First-principles data

Calculations on Ni6MnFe2Si3O16 (R3m) with HSE06 (remark: the magnetic order is undecided) yield a maximum local moment m_max of 4.21 Bohr magnetons, a saturation magnetization of 0.73 T and an energy by which FM order is favored over the best competing order of -67 meV per magnetic atom.
Calculations on AgMnSbO4F2 (P21/c) with r²SCAN+U+rVV10 yield a mass per unit volume of 5.95 g/cc and an energy above the lowest-energy combination of other phases of 15 meV per atom.
Calculations on PdTl6Te2 (Fm-3m) with r²SCAN+rVV10 yield an average volume per atom of 29.8 A^3/atom.
With r²SCAN+U, we obtain for Sr3MnAsF5 (P4/nmm) an average volume per atom of 17.7 A^3/atom.